Compound, System, Functional, Remark, Result
Al on N-terminated diamond(001), -, r²SCAN with HSE06 band edges, this method failed its lab check, E_c − E_F at the interface 3.30 eV; E_F − E_v at the interface 2.00 eV
Bi(01-12) contact to 4H SiC(11-20), -, r²SCAN+rVV10 with HSE06 band edges, this method failed a lab check: a barrier's change between two metals on one substrate, E_c − E_F at the interface 1.61 eV; E_F − E_v at the interface 1.53 eV
CoSn(20-21) contact to MgTe2(100), -, r²SCAN+rVV10 with HSE06 band edges, this method failed a lab check: a barrier's change between two metals on one substrate, E_c − E_F at the interface 0.89 eV; E_F − E_v at the interface 0.85 eV
RhSi on AlP(001), -, r²SCAN with HSE06 band edges, this method failed a lab check: a barrier's change between two contacts on one III–V crystal; this method failed a lab check: a barrier's change between two nitrides or other such compounds on Si or Ge, E_c − E_F at the interface 0.90 eV; E_F − E_v at the interface 1.36 eV
AuAl2(111) contact to 1L-SnSe, -, r²SCAN+rVV10 with HSE06 band edges, "the sheet didn't stay whole; this method failed a lab check: a barrier's change between two contacts, against spectra", E_c − E_F at the interface 0.722 eV; E_F − E_v at the interface 0.823 eV
ScNi2Ga/InP(110), -, r²SCAN with HSE06 band edges, this method failed its lab check, E_c − E_F at the interface 0.07 eV; E_F − E_v at the interface 1.27 eV
TmAu(110) contact to LaLuO3(001), -, r²SCAN+rVV10 with HSE06 band edges, this method failed a lab check: a barrier's change between two metals on one substrate; 4f levels left out, E_c − E_F at the interface 2.41 eV; E_F − E_v at the interface 4.15 eV
VN(100) contact to CuAlS2(110), -, r²SCAN+rVV10 with HSE06 band edges, this method failed a lab check: a barrier's change between two metals on one substrate, E_c − E_F at the interface 1.77 eV; E_F − E_v at the interface 1.36 eV
LaRu2/6H-SiC(0001), -, r²SCAN with HSE06 band edges, this method failed its lab check, E_c − E_F at the interface 1.14 eV; E_F − E_v at the interface 1.76 eV
Pd(001) on Al2SiO5(101), -, r²SCAN+rVV10 with HSE06 band edges, -, E_c − E_F at the interface 3.55 eV
Al0.9Ga0.1O1.5/InAlAs2 interface, -, r²SCAN with hybrid band edges, a learned potential made the glass; this method failed its lab check, ΔE_c (barrier for electrons) 1.444 eV; ΔE_v (barrier for holes) 3.992 eV
TiPt8/ZnO(10-10), -, r²SCAN with HSE06 band edges, this method failed its lab check, E_c − E_F at the interface -0.16 eV; E_F − E_v at the interface 2.66 eV
amorphous Ca2La2O5 on 4H-SiC, -, r²SCAN with hybrid band edges, a learned potential made the glass; this method failed a lab check: barrier for electrons, ΔE_c (barrier for electrons) -0.136 eV
TaP(101) contact to TiS2(0001), -, r²SCAN+rVV10 with HSE06 band edges, this method failed a lab check: a barrier's change between two metals on one substrate, E_c − E_F at the interface 0.24 eV; E_F − E_v at the interface 0.37 eV
I4/mmm Pa(110) on P-3m1 MgO2H2(0001), -, r²SCAN+rVV10 with HSE06 band edges, this method failed a lab check: a barrier's change between two metals on one substrate, E_c − E_F at the interface 3.00 eV; E_F − E_v at the interface 3.54 eV
Ti3SiC2/diamond(001), -, r²SCAN with HSE06 band edges, this method failed its lab check, E_c − E_F at the interface 4.06 eV; E_F − E_v at the interface 1.24 eV
HfMo2(111) contact to Y2GeO5(20-1), -, r²SCAN+rVV10 with HSE06 band edges, this method failed a lab check: a barrier's change between two metals on one substrate, E_c − E_F at the interface 1.49 eV; E_F − E_v at the interface 4.37 eV
Pb/3C-SiC(110), -, r²SCAN with HSE06 band edges, this method failed its lab check, E_c − E_F at the interface 0.52 eV; E_F − E_v at the interface 1.70 eV
amorphous Zr0.7Mg0.3O1.7 on 4H-SiC, -, r²SCAN with hybrid band edges, a learned potential made the glass; this method failed a lab check: barrier for electrons, ΔE_c (barrier for electrons) 0.309 eV
"CoSi2 on Si(111), with segregated Ti", -, r²SCAN with HSE06 band edges, this method failed its lab check, E_c − E_F at the interface 0.42 eV; E_F − E_v at the interface 0.70 eV
H_i at the NiSi0.5Ge0.5(010)/Si0.5Ge0.5(001) interface, 1.62×10¹⁴ atoms/cm², DFT (r2SCAN), another sort of site lies lower; a nearly equal site gives another shift; the Fermi level reaches a band edge; an idealized interface; this method failed its lab check, "barrier height for electrons (Φ_B,n) 0.57 eV; Schottky barrier height for holes 0.03 eV"
RuAl(110) on corundum-structured Al2O3(11−20), -, r²SCAN+rVV10 with HSE06 band edges, -, E_c − E_F at the interface 3.39 eV
Ta0.9Y0.1O2.4/GaN interface, -, r²SCAN with hybrid band edges, a learned potential made the glass; this method failed a lab check: barrier for electrons, ΔE_c (barrier for electrons) 1.217 eV
NiBi2/InAlAs2(001), -, r²SCAN with HSE06 band edges, this method failed its lab check, E_c − E_F at the interface 0.55 eV; E_F − E_v at the interface 0.81 eV